A (10-10) film of Al3NiSc3Si2 (thickness: approx. 11 Å, indexing: ordered cell, substitution: Ti for outermost Sc) was studied in DFT (PBEsol), where its average nearest-neighbor distance equals 2.534 angstrom, its distance between the outermost atomic planes equals 9.605 angstrom and its shortest interatomic distance between a substituted site and the remainder of the film equals 2.427 angstrom.
Within DFT-LDA, Ni3Cu2Ga [P-3m1] (remark: doubtful: it includes the strain energy of another functional's geometry) is found to have a heat of formation of -0.19 eV/atom.
HfIr6Sc3Zr2 [Cmmm, no. 65] was studied in PET-OMat-S (machine-learned potential), where its V/N equals 17.4 Å3/atom.
A neutral native Ca interstitial in CaCu2Pt3 [P6/mmm, no. 191] (36-atom host supercell) was studied in WC, where its DOS near EF (about ±0.4 eV) equals 0.536 states/eV per atom.